First-principles data

According to rMS-RPBEl, Ni8N (Fm-3m) (uniaxially strained by +1% along [001]) has a density of states within about 0.2 eV of the Fermi energy of 1.135 states/eV per atom, a spin polarization near the Fermi level of -45.27 % and a largest atomic spin magnetic moment of 0.773 μB.

According to r2SCAN-L, LaTaP2 (R-3m) has a density of states within about 0.2 eV of the Fermi energy of 0.390 states/eV per atom and an average Fermi velocity of 4.255 10⁵ m/s.

At the AM05 level, MnCo2Ga3 (P4/mmm) (keeping the MnCo2Al3 lattice) shows a density of states within about 0.2 eV of the Fermi energy of 0.571 states/eV per atom, a spin polarization near the Fermi level of -6.08 % and a largest atomic spin magnetic moment of 2.119 μB.

According to v2-sregTM, W6PtAl (Pm-3) (remark: doubtful) has a density of states within about 0.2 eV of the Fermi energy of 0.368 states/eV per atom.

According to GGA-PBEsol, Ce2AgAuSi2 (P3m1) (remark: doubtful: the average over energy may be far from the value at the Fermi level itself, and can even change the other way) has a density of states within about 0.2 eV of the Fermi energy of 3.041 states/eV per atom.

According to HSE12, TiW2Al2 (P4/mbm) has a density of states within about 0.2 eV of the Fermi energy of 0.154 states/eV per atom.

According to GGA-PBEsol, Sc4CoAg3 (P4/mmm) (uniaxially strained by +1.2% along [001]) has a density of states within about 0.2 eV of the Fermi energy of 0.866 states/eV per atom, a spin polarization near the Fermi level of -3.15 %, a largest atomic spin magnetic moment of 0.639 μB, an E_MCA (positive: easy axis, negative: easy plane) of -0.003 meV per atom, a magneto-crystalline anisotropy energy (MAE) per volume (positive values favour an easy axis) of -0.023 MJ/m³ and an orbital magnetic moment of the most magnetic element of 0.038 μB.

At the HSE06 hybrid DFT level, Hf2TaS2Se4 (P3m1) shows a density of states within about 0.2 eV of the Fermi energy of 0.216 states/eV per atom.

At the PBEsol+SOC level, Fe5Al3 (Im-3m) (+1% (001) biaxial strain) shows a density of states within about 0.2 eV of the Fermi energy of 0.992 states/eV per atom, a largest atomic spin magnetic moment of 2.145 μB and a largest orbital moment magnitude on any atom of 0.046 μB.

According to PBEsol+SOC, CoRh (P-3m1) has a density of states within about 0.2 eV of the Fermi energy of 1.300 states/eV per atom, a largest atomic spin magnetic moment of 1.705 μB and a largest orbital moment magnitude on any atom of 0.086 μB.

According to optB88-vdW, Co4AgIr (P4/mmm) has a density of states within about 0.2 eV of the Fermi energy of 1.319 states/eV per atom, a spin polarization near the Fermi level of -36.02 % and a largest atomic spin magnetic moment of 1.674 μB.

At the OFR2 level, ZrCuSi (P6_3/mmc) shows a density of states within about 0.2 eV of the Fermi energy of 0.447 states/eV per atom.